Calculated properties

With DFT-r2SCAN, we obtain for the (001) surface of NiAl3 (space group Pnma) (cementite-type structure, axes c < a < b, 19.0 Å slab, relaxed in the 1×1 cell, cut between atomic planes 1.10 Å apart, with Al outermost on both sides, for the Al atom 0.07 Å below the outermost atom) an outward displacement from the ideal bulk position of -0.07 Å, an in-plane shift Δr$_∥$ from the bulk lattice site of 0.16 Å, a Bader charge of 0.66 e and a shortest Al-Ni interatomic distance of 2.34 Å.